Calculated properties

Formula	Space group	Case	Method	Remark	Result
Ta2AlC	P63/mmc	Bi on the Ta site	PBEsol on r2SCAN geometries	not checked against measurements	heat of solution of bismuth (references: bulk Bi and bulk Ta) 5.11 eV
amorphous Ga-Zn-O with Ga:Zn = 1:2	-	Zn atom (neighbours O at 1.93, 2.00 and 2.01 Å; H at 1.59 Å; nearest metal Zn at 2.74 Å; 1.59 Å from the defect) at an O vacancy holding one H (charge -1; as H on metal; the missing O was bonded to 1 Ga and 3 Zn; nearest metals Ga at 1.7 Å, Zn at 1.9 Å, Zn at 2.1 Å, Zn at 2.3 Å and Ga at 3.5 Å)	r2SCAN ΔSCF	not checked against measurements; a learned potential made the glass; metals trap two of the electrons, and in HSE06 such forms are almost never as stable as charge +1; without the cell's charged background, about 0.2 eV higher per unit of positive charge	Zn 2p core-level binding energy shift relative to the Zn average in the defect-free film -0.10 eV
gas-phase ligand exchange TaCp(CO)4 + Al(CH3)3 → Ta(CH3)(CO)4 + Al(CH3)2Cp	-	-	ωB97M-V on a saddle from the learned potential OrbMol-v2	not checked against measurements; DFT didn't confirm this saddle	relative electronic energy ΔE of the singlet TS (separated reactants as zero) 263.3 kJ mol⁻¹
polar orthorhombic HfO2	Pca21	C on the O site, O site, CN = 4 (Hf), d_avg = 2.18 Å, M = 1 μB (q = -1), 0 μB (q = -2)	DD-r2SCAN	from an extrapolated curve; such barriers missed their lab check, and real ones can be far lower	classical thermal barrier for hole capture from the 1D configuration-coordinate model, starting charge state -2 1.63 eV
a bilayer of GaSe-type Ga2SSe (Se-Ga-Ga-S from the bottom) on ZrS2 midway between AbC AbbA and AbC BccB stacking	-	sites lettered from the bottom, anions in capitals, strained to a common lattice	r2SCAN+rVV10	not checked against measurements	energy relative to AbC AbbA stacking 18.48 meV per unit cell; vertical distance between the nearest atomic planes of adjacent layers 3.268 angstrom; electrostatic potential of the top vacuum region relative to the bottom one -134.1 mV
zinc-blende SiGe	-	B–F complex (B(Si)–F(i)), an ordered alloy, charge -1, spin 1/2, about C3v symmetry, nucleus: Si with 4 Ge at 2.39 to 2.40 Å, 5.55 Å from the atom with the most spin, mean of 3 alike	r2SCAN on HSE06 geometries	this charge is never the stable one; probably depends on the cell's size; the isotropic part lacks core polarization	²⁹Si a_iso -36.7 MHz; axial spin-dipolar term b of the ²⁹Si A-tensor (A∥ = a_iso + 2b) -2.49 MHz
amorphous In-Ga-Zn oxide (In:Ga:Zn = 2:3:1)	-	O atom (neighbours Zn at 1.96 Å (which has 4 O), Ga at 2.03 Å (5 O), In at 2.11 Å (6 O), In at 2.33 Å (6 O)), defect-free, quenched sample 6, 1 eV broadening, energy scale calibrated to ZnO's measured peak	r2SCAN with a full core hole	such values missed their lab check; a learned potential made the glass	onset energy of the oxygen K-edge NEXAFS spectrum at the 0.25 Mb level 532.00 eV; O K-edge absorption centroid position in the 528–548 eV window 538.50 eV; position of the 1st of 4 absorption peaks at the O K edge 533.7 eV; photon energy of O K-edge absorption peak 2 of 4 536.7 eV; O K-edge photoabsorption peak location (no. 3 of 4) 540.1 eV; location of the 4th of 4 maxima in the O K-edge absorption cross-section 544.5 eV
ferroelectric Pca2_1 Hf0.5Zr0.5O2(001) film sandwiched between Ti-terminated TiN(111) electrodes under short-circuit conditions	-	8 cation planes thick, ordered alloy, rock-salt TiN strained to fit the film, abrupt single-domain model, polarization counted from cubic fluorite, with Hf in place of all the outermost cations at its top interface, polarized toward the top interface	RPBE on r2SCAN+rVV10 geometries	not checked against measurements; the reference film became distorted at an interface	change in conduction band offset at the top electrode relative to the stoichiometric interface 0.57 eV